Simulation summary

HfMnIr2 [Fm-3m], Rh_Ir center, 1 in 16
functional: r²SCAN
energy of substitution: -0.10 eV

Ni2PTe2 [P63/mmc], Fe substituting for Ni, 1 in 12
functional: r2SCAN+rVV10
energy of substitution: 0.64 eV

ScHfIrRh [F-43m], Ru substituting for Rh, 1 in 8
functional: MACE-MPA-0 (machine-learned potential)
energy of substitution: 0.33 eV

ScAu2AgGa2 [P-3m1], Hf_Sc center, 1 in 6
functional: r²SCAN
energy of substitution: 0.94 eV

indium(III) sulfide (In2S3) [R-3c], As_In center, 1 in 12
functional: r²SCAN
energy of substitution: 2.09 eV

AgCu6In [P-6m2], Pd_Cu center (site 1 of 2), 1 in 18
functional: PBEsol
remark: doubtful
energy of substitution: -0.54 eV

KNaTa2O6 [Fm-3m], Sr_K center, 1 in 4
functional: SCAN
remark: doubtful: it includes the strain energy of another functional's geometry
energy of substitution: -2.07 eV

Y2ScAs2 [P4/mbm], P substituting for As, 1 in 12
functional: PBEsol
energy of substitution: -0.19 eV

MoNiAl10 [R-3], Fe_Ni center, 1 in 4
functional: HSE06
energy of substitution: 1.15 eV

Hf2Ti2Al3 [Cmmm], Na substituting for Hf, 1 in 8
functional: GAM
remark: doubtful: it includes the strain energy of another functional's geometry
energy of substitution: 4.03 eV

MgZnSi2P4 [I-4], Se substituting for P, 1 in 16
functional: r2SCAN+D3(BJ)
energy of substitution: 0.75 eV

CrB-type NbB [Cmcm], Pd substituting for Nb, 1 in 14
functional: PBEsol
energy of substitution: 2.46 eV

In6Ga2As5Sb3 [Pm], Ge substituting for Sb (next to 1 Ga and 3 In), 1 in 6
functional: PBEsol
energy of substitution: 0.51 eV

Ti3Sn [Pm-3m], Cd_Sn center, 1 in 8
functional: BEEF-vdW
energy of substitution: 1.13 eV

lanthanum(III) tungstate (La2W3O12) [C2/c], Cr_W center (4-fold site), 1 in 6
functional: PBEsol
energy of substitution: 1.59 eV

stannite Cu2CdSnTe4, Ta_Cd center, 1 in 4
functional: TM
remark: doubtful: it includes the strain energy of another functional's geometry
energy of substitution: 1.98 eV

Ge2N2O [Cm], W substituting for Ge, 1 in 12
functional: BLYP
remark: doubtful: it includes the strain energy of another functional's geometry
energy of substitution: 0.24 eV

WMo2Al8 [C2/m], Hg_Al center (next to 8 Al, 3 Mo and 1 W), 1 in 24
functional: WC
remark: doubtful: it includes the strain energy of another functional's geometry
energy of substitution: 1.08 eV

Sr2MnPt7P3 [F222], B_P center (4-fold site), 1 in 6
functional: MACE-MPA-0 (machine-learned potential)
energy of substitution: 1.94 eV

Ti3TaC2 [P6_3/mmc], N_C center, 1 in 16
functional: r²SCAN
energy of substitution: -2.18 eV

kesterite Cu2ZnGeS4 [I-4], Ru substituting for Zn, 1 in 4
functional: r2SCAN+D3(BJ)-ATM
energy of substitution: 2.49 eV

Zn3Si3WO12 [R3], Li_Zn center, 1 in 6
functional: HSE06
energy of substitution: 0.98 eV

PtAl5 [I4/mcm], Co substituting for Pt, 1 in 4
functional: HSE06
remark: doubtful: it includes the strain energy of another functional's geometry
energy of substitution: 1.83 eV

Sr2CaZn3Sn4 [C222], La_Sr center, 1 in 6
functional: PBEsol
energy of substitution: -0.22 eV